Calculated properties

When the Ti-W compound TiW (#65) (+1.2% uniaxial strain along [001]) is calculated with PET-MAD-S 1.6 (machine-learned potential), the ΔE vs. the undeformed cell is 1.176 meV per atom and the uniaxial stress σ (positive in tension) is 1.856 GPa.

When HgCdSTe (R3m) is calculated with Stillinger-Weber (force field), the shear modulus (VRH average) is 21.06 GPa, the VRH Young's modulus is 55.09 GPa, the C11 is 71.47 GPa, the C12 is 30.68 GPa, the C13 is 34.75 GPa and the C33 is 91.52 GPa.

When the indium gallium arsenide InGa2As3 (#119) (+1.6% biaxial strain in the (001) plane) is calculated with CHGNet 0.3.0 (machine-learned potential), the lowest optical-branch frequency at the BZ center (negative for an imaginary mode) is 32.32 1/cm.

We ran PBE+D3(BJ) on the Ag-In compound AgIn (#12) and found that its cell volume per atom is 20.5 A^3/atom.

We ran r2SCAN meta-GGA on the Ca-Pt compound CaPt5 (#191) (+2% biaxial strain in the (11-20) plane) and found that its calculated bandgap energy is 0.00 eV.

When the Li-Ag compound LiAg2 (#10) is calculated with DFT-LDA, the formation energy is -0.16 eV per atom.

When Sn2GeSi (#25) (+3% biaxial strain in the (001) plane) is calculated with DFT (PBEsol), the longest Sn–neighbour distance in the first coordination sphere is 2.783 Å and the out-of-plane strain normal to (001) is -2.819 %.

We ran SevenNet-0+D3(BJ) (machine-learned potential) on the strontium aluminum hafnium oxide SrAl2HfO6 (#44) (-4.5% uniaxial strain along [100]) and found that its cell volume per atom is 10.1 A^3/atom.

When the tungsten titanium oxide WTiO4 (#30) is calculated with DFT (PBEsol), the electronic DOS in a window of about ±0.4 eV centered on the Fermi energy is 0.639 states/eV per atom.

When In2HfSiO7 (#8) is calculated with PET-OMat-S (machine-learned potential), the cell volume per atom is 14.0 A^3/atom.

We ran PET-OMat-S (machine-learned potential) on the Ag-Co-Sn compound Ag2Co7Sn3 (#156) and found that its formation energy is 0.17 eV per atom.

We ran GW (G₀W₀@PBE) on rock-salt BaTe (Fm-3m) and found that its calculated lowest direct band-gap energy E_dir is 3.093 eV.

We ran DFT-LDA on the tantalum titanium nitride TaTiN2 (#123) (+0.8% biaxial strain in the (001) plane) (remark: without LO-TO splitting) and found that its highest-frequency Γ mode without LO–TO splitting is 565 1/cm.

We ran PBE+D3(BJ) on GaAlN2 (F-43m) (remark: doubtful: it includes the strain energy of another functional's geometry) and found that its energy relative to the ordered P-4m2 structure is 6.787 meV per atom.

We ran DFT (PBE) on the Ti-Mo-Co compound Ti3MoCo2 (#42) (+3% uniaxial strain along [100]) and found that its calculated bandgap energy is 0.00 eV.

When the niobium ruthenium oxide NbRu3O8 (#65) (-4.5% uniaxial strain along [100], other dimensions held) is calculated with DFT-LDA, the electronic DOS in a window of about ±0.4 eV centered on the Fermi energy is 0.506 states/eV per atom.